## CaAuBi (P63mc)
OFR2 results
calculated energy gap: 0.00 eV

## CrFeIr2 (P2/m), superlattice period 2 + 2
GGA-PBEsol results
electron spin polarization in an energy window around EF: 10.74 %

## HfTiW4N2 (P21/m), 2 + 2 superlattice
r²SCAN results
formation enthalpy: -0.84 eV per atom

## SrMg2As2 (I4/mmm)
RPA@r2SCAN results
formation enthalpy: -1.00 eV per atom

## WPtPd (Imm2)
MACE-MPA-0 (machine-learned potential) results
bulk modulus K: 296 GPa

## Cu3In (Pmmn)
TM results
calculated energy gap: 0.00 eV

## NbRuO4 (Cmmm), superlattice period 1 + 1
WC results
DOS within ~0.4 eV of EF: 0.706 states/eV per atom

## MgZnC (P4/nmm), superlattice period 1 + 1
r²SCAN results
E_onset (α = 10 μm⁻¹): 2.692 eV
reflectance (589 nm): 29.22 %
optical constant n at 589 nm: 3.335
absorption index k at 589 nm: 0.232
optical constant n at 193 nm: 2.367
absorption index k at 193 nm: 2.224

## VNiSi (P63/mmc)
HSE results
calculated energy gap: 0.00 eV

## CaPb2Se3 (Immm)
r²SCAN results
remark: doubtful
direction-averaged hole mass mh (harmonic mean): 0.269 mₑ

## YCd3 (Fm-3m)
HSE results
DOS within ~0.4 eV of EF: 0.287 states/eV per atom

## ZnCdAs4 (P2221), superlattice period 2 + 2
PET-MAD-S 1.6+D3(BJ) (machine-learned potential) results
formation enthalpy: -0.12 eV per atom

## Sr2CuBi (Fm-3m)
mBJ results
remark: doubtful: the gap is so narrow that the bands may be inverted
direction-averaged hole mass mh (harmonic mean): 0.110 mₑ

## TiNiPt2Ga2 (Amm2)
GGA-PBEsol results
DOS within ~0.4 eV of EF: 0.662 states/eV per atom
highest zone-center phonon frequency of the computed cell: 259.4 cm^-1

## Fe4Ti2SiGe (P4/mmm), 3 + 3 superlattice
GGA-PBEsol results
formation enthalpy: -0.69 eV per atom

## Al2Te3 (I41md)
r²SCAN results
direction-averaged hole mass mh (harmonic mean): 0.455 mₑ

## LaYOs4 (Pmma), superlattice period 2 + 2
HSE results
DOS within ~0.4 eV of EF: 0.682 states/eV per atom

## NaLiPbGeCl6 (R3)
rSCAN results
remark: doubtful: it includes the strain energy of another functional's geometry
formation enthalpy: -1.48 eV per atom

## La4MgAgPb2 (P4/mmm), 3 + 3 superlattice
OFR2 results
calculated energy gap: 0.00 eV

## Cs2MoI3Br3 (P3m1), superlattice period 1 + 1
GGA-PBEsol results
net magnetization: 0.22 μB per atom

## CrFeNi8 (P4/m), superlattice period 1 + 1
r²SCAN results
DOS within ~0.4 eV of EF: 1.100 states/eV per atom
electron spin polarization in an energy window around EF: -36.32 %
largest atomic spin magnetic moment: 3.111 μB

## Ni2N (Pnnm)
SevenNet-0 (machine-learned potential) results
remark: doubtful: it relaxed to a cell whose proportions differ from the given one's by over 8%
volume per atom: 9.4 Å³ per atom

## GeP, freestanding sheet, bilayer, 0° twist, P over deeper-lying P
rVV10 results
E_vac − E_VBM: 5.19 eV

## Li2Se2AsPS2 (Pm), 3 + 3 superlattice
PET-MAD-S 1.6 (machine-learned potential) results
formation enthalpy: -0.67 eV per atom